First-principles data

crystal  space group  case  theory  remark  result
L12 InPt₃  No. 221  Fe_In defect, on 1 of 8 sublattice sites  PBEsol  doubtful  net spin moment of the cell 4.668 μB
(001)-oriented Y₄Ge₂N surface  No. 139  15.1 Å slab  TM  -  density of states within about 0.2 eV of the Fermi level 0.631 states/eV per atom
Cd4HgS4Se  R3m  -  PET-OMAD-S (machine-learned potential)  -  formation energy -0.53 eV/atom
MoW₂TaS₈  No. 8  Mo_W⁰ defect (site 2 of 2), 24 atoms per supercell  r2SCAN+D3(BJ)  -  mean outward shift of the defect site's first shell of neighbours 0.003 Å; largest shift of a host atom 0.008 Å
Ta₂Hf₃S₂Se₈  No. 8  V_Ta⁰ defect (next to 1 S and 5 Se), 30 atoms per supercell  r2SCAN+rVV10  -  density of states within about 0.4 eV of the Fermi level 0.246 states/eV per atom
(001)-oriented potassium iododichloride surface  No. 15  4.3 Å slab  HSE06  -  surface energy 0.06 J/m2
CdZn2SeTe2  C222  Cl substituting for Se, 1 in 4  PBEsol  -  density of states within about 0.4 eV of the Fermi level 0.199 states/eV per atom
lead tetraborate  No. 31  In_Pb defect, on 1 of 4 sublattice sites  PET-OMat-S (machine-learned potential)  -  substitution energy 1.21 eV
LaBiO2Se  P21/m  (010) surface, 4.1 Å film  PBEsol  -  electron affinity 2.27 eV
CaLa₂CSn  No. 10  Si_Sn defect, on 1 of 6 sublattice sites  PBEsol  -  substitution energy 1.12 eV
Cu₁₅Ni  No. 187  Oᵢ⁰ defect, 48 atoms per supercell  r2SCAN+rVV10  -  density of states within about 0.4 eV of the Fermi level 0.337 states/eV per atom
FeZnSnO4  Imma  -  r2SCAN  -  density of states within about 0.4 eV of the Fermi level 0.171 states/eV per atom; spin polarisation near the Fermi level -89.63 %; largest spin moment on one atom 3.595 μB